Computed values

InN (F-43m), at 3 GPa | PBE | unit cell dimension a 5.012 Å | mass density 6.795 g/cm^3 | ⟨dNN⟩ 2.170 Å | mean distance d_avg of the 4 nearest atoms from the In site 2.170 Å [observed: InN (cubic, F-43m) at ambient pressure: a = 4.98 Å (300 K), density 6.97 g/cm³ (X-ray)]
trigonal Gd₂O₂Se (gadolinium oxyselenide) (P3̄m1) | PBE | unit cell dimension a 3.906 Å | c 6.914 Å | mass density 7.732 g/cm^3 | ⟨dNN⟩ 2.461 Å | minimum distance from O to its nearest neighbors 2.321 Å | maximum first-shell O–neighbour separation r_max 2.330 Å [observed: a = 3.873, c = 6.854 Å (hexagonal La2O3 type)]
orthorhombic Mg₂ZnO₃ (Immm), -0.8% biaxial strain in the (010) plane | PBEsol | unit cell dimension a 2.972 Å | b 4.256 Å | c 8.898 Å | mass density 4.779 g/cm^3 | ⟨dNN⟩ 2.091 Å | minimum distance from Zn to its nearest neighbors 2.125 Å
monoclinic AgZn₂InSe₄ (Pm), -3.6% biaxial strain in the (001) plane | LDA | unit cell dimension a 6.520 Å | b 3.901 Å | c 7.319 Å | mass density 5.971 g/cm^3 | ⟨dNN⟩ 2.423 Å | minimum distance from In to its nearest neighbors 2.484 Å
monoclinic Y₃InGa₃AlN₈ (Pm), +2% uniaxial strain along [001] | PBE | unit cell dimension a 5.965 Å | b 3.465 Å | c 11.30 Å | mass density 5.188 g/cm^3 | ⟨dNN⟩ 2.035 Å | minimum distance from In to its nearest neighbors 2.137 Å
cristobalite-like boron arsenate, +2% uniaxial strain along [110] | PBE | unit cell dimension a 4.636 Å | c 6.815 Å | mass density 3.396 g/cm^3 | ⟨dNN⟩ 1.522 Å | minimum distance from O to its nearest neighbors 1.482 Å | maximum first-shell O–neighbour separation r_max 1.483 Å [observed: unstrained BAsO4 (I-4): a = 4.458, c = 6.796 Å, density 3.642 g/cm³]
rhombohedral AlBNAs (R3m) | PBEsol | unit cell dimension a 3.251 Å | c 16.25 Å | mass density 4.243 g/cm^3 | ⟨dNN⟩ 1.791 Å | minimum distance from N to its nearest neighbors 1.581 Å | maximum first-shell N–neighbour separation r_max 1.581 Å
monoclinic PdTaNbSe₆ (Cm) | r2SCAN+rVV10 | unit cell dimension a 12.61 Å | b 3.382 Å | c 10.48 Å | mass density 7.084 g/cm^3 | ⟨dNN⟩ 2.527 Å | conventional unit cell angle β 116.5 degrees